a-InGaZnO4 model prepared by cooling at 3 K/ps, In atom (bonded to 4 O at 2.04 to 2.19 Å), non-defective cell, melt-quench realization 7 by DFT-r2SCAN (remark: such values missed their lab check, which had only other elements; a learned potential made the glass) => ¹¹⁵In NMR quadrupolar coupling parameter C_Q -311 MHz, electric field gradient asymmetry parameter 0.51